DFT results

Formula; Case; Theory; Remark; Soft-mode dielectric strength normalised to the sum over all polar phonons (E ∥ a); Relative contribution of the soft mode to the lattice dielectric constant along b; c-axis soft-mode contribution normalized to the c-axis ionic dielectric constant
anatase TiO2:Zn,Sb (4 Zn and 8 Sb at Ti sites, 12-formula-unit cell); most stable of the configurations considered, cell and ions relaxed without stress, Cm (No. 8), a ≤ b along the ideal anatase axes; PBEsol; "the same calculation in r2SCAN+rVV10 missed its lab check; the gap is narrow, which makes responses unsure"; 0.30; 0.15; 0.20